First-principles data

## aqueous [Ir(NH$_{3}$)$_{3}$(H$_{2}$O)$_{3}$]³⁺ ion, octahedral, S = 0
ωB97M-V/SMD//B3LYP-D4 with no outer waters results
lowest Wiberg bond order from Ir to ammonia: 0.53
highest Wiberg bond order from Ir to ammonia: 0.54
lowest Wiberg bond order from Ir to water: 0.30
highest Wiberg bond order from Ir to water: 0.31